Calculated properties

Q: What does r²SCAN give for CrMn4Se8 (R-3m)?
A: The closest Mn–Se contact distance is 2.52 angstrom and the closest Cr–Se contact distance is 2.56 angstrom.

Task: estimate the r²SCAN result for Sn2In (C2/m).
Answer: smallest tin–tin separation d_min 3.27 angstrom and smallest indium–indium separation d_min 3.29 angstrom

Q: What does r²SCAN give for Sc4SiAsS2 (P2/m)?
A: The closest Sc–Si contact distance is 2.65 angstrom, the closest Sc–S contact distance is 2.67 angstrom and the closest Sc–As contact distance is 2.68 angstrom.

Q: What does r²SCAN give for Sr3Ni2Al7 (R-3m)?
A: The closest Ni–Al contact distance is 2.45 angstrom, the smallest aluminum–aluminum separation d_min is 2.85 angstrom, the closest Sr–Ni contact distance is 3.30 angstrom and the closest Sr–Al contact distance is 3.35 angstrom.

Task: estimate the r²SCAN+rVV10 result for Zn4K3RbCl12 (R32).
Answer: closest Zn–Cl contact distance 2.17 angstrom, closest K–Cl contact distance 3.04 angstrom and closest Rb–Cl contact distance 3.39 angstrom

Q: What does r²SCAN give for InAu2Ba6 (Immm)?
A: The smallest gold–gold separation d_min is 2.95 angstrom, the closest Ba–Au contact distance is 3.31 angstrom and the closest Ba–In contact distance is 3.61 angstrom.

Task: estimate the r²SCAN result for CuPdNiSb (F-43m).
Answer: closest Ni–Cu contact distance 2.66 angstrom, closest Ni–Sb contact distance 2.66 angstrom and closest Pd–Cu contact distance 2.66 angstrom

Task: estimate the r²SCAN result for Ga2Hf6As (P-62m).
Answer: closest Hf–As contact distance 2.68 angstrom and closest Hf–Ga contact distance 2.78 angstrom

Task: estimate the r²SCAN result for YbZnN (P4/nmm).
Answer: closest Zn–N contact distance 2.00 angstrom and closest Yb–N contact distance 2.31 angstrom

Task: estimate the r²SCAN result for Zr2ScN3 (P-3m1).
Answer: closest Sc–N contact distance 2.27 angstrom and closest Zr–N contact distance 2.28 angstrom

Q: What does r²SCAN give for AlInAu4 (P2_1/m)?
A: The closest Au–Al contact distance is 2.53 angstrom and the closest Au–In contact distance is 2.79 angstrom.

Task: estimate the r²SCAN+U result for RhNi3Cs2F12 (R-3m).
Answer: closest Ni–F contact distance 1.94 angstrom, closest Rh–F contact distance 1.95 angstrom and closest Cs–F contact distance 3.09 angstrom

Task: estimate the r²SCAN result for Nb3WMo8 (Immm).
Answer: smallest molybdenum–molybdenum separation d_min 2.71 angstrom, closest Nb–Mo contact distance 2.76 angstrom and closest W–Mo contact distance 2.76 angstrom

Q: What does r²SCAN+U+rVV10 give for thallium iron trichloride (C2/m)?
A: The closest Fe–Cl contact distance is 2.27 angstrom and the closest Tl–Cl contact distance is 3.21 angstrom.

Q: What does r²SCAN give for Ba2Zn15Ga2 (R-3m)?
A: The smallest gallium–gallium separation d_min is 2.59 angstrom, the smallest zinc–zinc separation d_min is 2.63 angstrom and the closest Ba–Ga contact distance is 3.23 angstrom.

Task: estimate the r²SCAN+rVV10 result for C16H11AgF2N3O2P (P-1).
Answer: closest C–H contact distance 1.08 angstrom, closest C–N contact distance 1.15 angstrom, smallest carbon–carbon separation d_min 1.22 angstrom, closest P–O contact distance 1.47 angstrom, closest P–F contact distance 1.58 angstrom and closest Ag–N contact distance 2.16 angstrom

Task: estimate the r²SCAN+rVV10 result for BiPbAgCl6 (P-31c).
Answer: closest Bi–Cl contact distance 2.72 angstrom, closest Ag–Cl contact distance 2.73 angstrom and closest Pb–Cl contact distance 2.89 angstrom

Task: estimate the r²SCAN+rVV10 result for Tl2MnV2Se6 (C2/m).
Answer: closest V–Se contact distance 2.49 angstrom, closest Mn–Se contact distance 2.51 angstrom and closest Tl–Se contact distance 3.16 angstrom

Task: estimate the r²SCAN result for GaZn2Pd5Ca2 (P4/mbm).
Answer: closest Pd–Zn contact distance 2.50 angstrom, closest Pd–Ga contact distance 2.71 angstrom and closest Ca–Zn contact distance 2.77 angstrom

Task: estimate the r²SCAN result for RbHgHF6 (P-1).
Answer: closest H–F contact distance 1.14 angstrom, closest Hg–F contact distance 1.92 angstrom and closest Rb–F contact distance 2.92 angstrom

Task: estimate the r²SCAN result for Co2NbB2 (P2_1/m).
Answer: closest Co–B contact distance 1.93 angstrom and closest Nb–B contact distance 2.43 angstrom

Q: What does r²SCAN give for Pt4NiY2Ge3 (P-4m2)?
A: The closest Pt–Ge contact distance is 2.38 angstrom, the closest Ni–Pt contact distance is 2.49 angstrom and the closest Y–Pt contact distance is 3.15 angstrom.

Q: What does r²SCAN give for Co3Fe3Si2 (R3m)?
A: The closest Co–Si contact distance is 2.40 angstrom, the closest Fe–Co contact distance is 2.40 angstrom, the smallest iron–iron separation d_min is 2.40 angstrom and the closest Fe–Si contact distance is 2.40 angstrom.

Task: estimate the r²SCAN+rVV10 result for In2TlCs3I6 (C2/m).
Answer: closest In–I contact distance 3.51 angstrom, closest Tl–I contact distance 3.52 angstrom and closest Cs–I contact distance 3.79 angstrom